According to r2SCAN meta-GGA, Au$_4$GaSb (space group P$\bar{1}$) has an elastic modulus c$_{11}$ of 98.5 GPa, an elastic modulus c$_{12}$ of 90.7 GPa, an elastic modulus c$_{13}$ of 85.4 GPa, an elastic modulus c$_{22}$ of 137 GPa, an elastic modulus c$_{23}$ of 101 GPa and an elastic modulus c$_{33}$ of 116 GPa.

According to r2SCAN meta-GGA, α-NaVO$_3$ has an elastic modulus c$_{44}$ of 19.6 GPa, an elastic modulus c$_{55}$ of 21.5 GPa, an elastic modulus c$_{66}$ of 27.1 GPa, an elastic modulus c$_{15}$ of 5.1 GPa, an elastic modulus c$_{25}$ of 3.2 GPa and an elastic modulus c$_{35}$ of 4.5 GPa.

At the r2SCAN shifted to the HSE06 gap level, Na10SrSn12 (space group I-43m) shows a long-wavelength limit of the optical refractive index n$_∞$ of 3.84, an electronic part of the relative permittivity (ε$_{el}$) of 14.8, an index of refraction n for 589 nm light of 4.91, a direct-transition absorption onset at α = 1 × 10⁴ cm⁻¹ of 1.05 eV, a computed offset of the absorption onset above the band gap of 0.03 eV and a direct-transition absorption onset at α = 10 × 10⁴ cm⁻¹ of 1.33 eV.

At the r2SCAN meta-GGA level, ZrOsSi (space group Pnma) shows a Re(ε) at 633 nm of 13 and an optical dielectric constant (imaginary part, 633 nm) of 20.

At the r2SCAN meta-GGA level, CaAg4Ga2 (space group R-3m) shows an imaginary part of the interband dielectric function at 0.5 eV of 86, an imaginary part of the interband dielectric function at 0.75 eV of 68, an imaginary part of the interband dielectric function at 1 eV of 49, an imaginary part of the interband dielectric function at 1.25 eV of 26, an imaginary part of the interband dielectric function at 1.5 eV of 18 and an imaginary part of the interband dielectric function at 2 eV of 7.6.

According to r2SCAN meta-GGA, NaEuVO$_4$ (space group Cmcm) has a magnetization of 0.79 T and a spin polarization ratio at the Fermi level of 100 %.

According to r2SCAN meta-GGA, the 119Sn nuclear gamma resonance (NGR) spectrum of LaPd$_2$SnSb (space group P4/nmm) has an isomer shift (IS) at the Sn site relative to CaSnO$_3$ or SnO$_2$ of 1.79 mm/s, a Sn quadrupole splitting of 1.14 mm/s, a V$_{zz}$ at the Sn nucleus of -13.7 ×10²¹ V/m² and an EFG asymmetry (Sn) of 0.00.

According to r2SCAN meta-GGA, Mg$_2$Pd$_4$Ag$_3$ (space group C2/m) has an imaginary part of the interband dielectric function at 3 eV of 8.5 and an imaginary part of the interband dielectric function at 5 eV of 4.2.